First-principles data

| Formula | Space group | Method | N(EF) [per eV per atom] |
|---|---|---|---|
| MoRh5Pt2 | Pbam, No. 55 | DFT-r2SCAN | 1.03 |
| Cr4GeC2S | P-6m2, No. 187 | DFT-r2SCAN | 0.32 |
| Ca3Ru4Sn4 | I-43m, No. 217 | DFT-r2SCAN | 0.66 |
| CaFe2In3 | Cmcm | DFT-r2SCAN | 0.42 |
| CoNiRh2 | P4/mmm, No. 123 | DFT-r2SCAN | 0.78 |
| Sr2Pd3CuSb4 | P-4m2, No. 115 | DFT-r2SCAN | 0.38 |
| Sc6Ir2Ga | Immm, No. 71 | DFT-r2SCAN | 0.92 |
| Y3Ru2Ga4 | C2/m, No. 12 | DFT-r2SCAN | 0.52 |
| CeNiSn2 | Cmcm, No. 63 | DFT-r2SCAN | 0.55 |
| PdPt2Te4 | C2/m, No. 12 | DFT-r2SCAN | 0.36 |
| SrNbRuAs2 | I-4m2, No. 119 | DFT-r2SCAN | 0.45 |
| Ti6MnGa2 | P-62m, No. 189 | DFT-r2SCAN | 0.92 |
| Sc2Hf2C3 | C2/m, No. 12 | DFT-r2SCAN | 0.44 |
| YRh6Ge4 | P-6m2, No. 187 | DFT-r2SCAN | 0.35 |
| Ca2RhAuN | P4/mmm, No. 123 | DFT-r2SCAN | 0.35 |
| ordered CaGa1.5Al2.5 | P-4m2, No. 115 | DFT-r2SCAN | 0.26 |
| W2Ni21B6 | Fm-3m | DFT-r2SCAN | 0.53 |
| Li5ThO5 | C2/m, No. 12 | DFT-r2SCAN | 0.25 |
| Ti3RhSi3 | Cmcm, No. 63 | DFT-r2SCAN | 0.45 |
| Sr2PtGa | P2_1/m, No. 11 | DFT-r2SCAN | 0.51 |
| Mg3HfZn4 | I4/mmm, No. 139 | DFT-r2SCAN | 0.34 |
| SrCu2Al | P6_3/mmc, No. 194 | DFT-r2SCAN | 0.42 |
| CoPtSb6 | C2/m, No. 12 | r²SCAN+rVV10 | 0.41 |
| In7Ga2Sn2 | C2/m | DFT-r2SCAN | 0.41 |